Computed values

IrPd (I41/amd), on the lattice of IrNi by r2SCAN => mean NN distance 2.569 Å, mean distance between the palladium site and the 12 closest atoms 2.596 Å
Si₅Se₅S (Cm), constrained to the Ge₅Se₅S lattice by PBEsol => mean NN distance 2.457 Å, mean distance between the silicon site and the 6 closest atoms 2.691 Å
PbAuTeF (P4/nmm), constrained to the AgPbTeF lattice by PBEsol => mean NN distance 2.723 Å, mean distance between the gold site and the 8 closest atoms 2.930 Å
InGaP2 (P3m1), +3% biaxial strain in the (0001) plane, other dimensions held by HSE06 => mean NN distance 2.468 Å, shortest Ga nearest-neighbour distance 2.392 Å, longest Ga–X distance (X = first-shell neighbor) 2.491 Å